* Cd2OS (I-42d), (001)-oriented surface, terminated by a half-occupied layer of Cd over OS, from the bulk band edges: r2SCAN VBM depth below vacuum 5.67 eV
* VTe4 (P4/mcc), (101)-oriented surface, terminated by Te over Te and V, from the bulk band edges: HSE06 VBM depth below vacuum 5.07 eV